DFT results

SrCaNCl (R3m); PBEsol; heat of formation: -1.8 eV atom⁻¹